First-principles data

Compound & System & Theory & Remark & Result \\
\hline
cubic gallium(III) arsenide & O-Se pair (OAs–SeAs), charge +1, spin 1/2, about Cs symmetry, nucleus: As with 4 Ga at 2.45 to 2.47 Å, 10.24 Å from the atom with the most spin & HSE06 hybrid DFT & this charge is never the stable one; rough, as it's sensitive to the k-mesh & eQV_zz/h at the ⁷⁵As nucleus -9.12 MHz; quadrupole asymmetry parameter 0.25 \\
4H-silicon carbide & defect pair of an As substitutional on Si and a vanadium substitutional on Si, 4H polytype, charge 0, spin 1, on the hexagonal site of Si and the quasi-cubic site of Si, about Cs symmetry, nucleus: As with 4 C at 1.89 to 1.94 Å, part of the defect, 3.17 Å from the atom with the most spin & HSE06 hybrid DFT & - & eQV_zz/h at the ⁷⁵As nucleus -30.2 MHz; quadrupole asymmetry parameter 0.22; integrated spin magnetization in the atom's Voronoi volume 0.013 electrons; PAW-sphere s spin population of the atom 0.005 electrons; local p-channel spin population (PAW-sphere projection) 0.006 electrons \\